Sr2BiNiO6 [I4/m] | r²SCAN | net moment 0.00 μB/atom
PdGeF8 [C2/c] | r²SCAN | energy of formation -1.94 eV/atom